Task: estimate the RPBE//r2SCAN+rVV10 result for the etch step (*O)2(*S)SiF + HF(g) + H2O(g) → (*O)(*S)SiF2 + *OH + H2O(g) (HF breaking the Si-O back bond, with H2O as the proton's relay; S in place of one of the site's O neighbours) on hydroxylated (101) surface of α-cristobalite SiO2 with 4.9 single silanol groups nm⁻² (1.63 nm² supercell) (remark: not checked against measurements; a better way to the gas may need less).
Answer: desorption energy of the product molecule -0.03 eV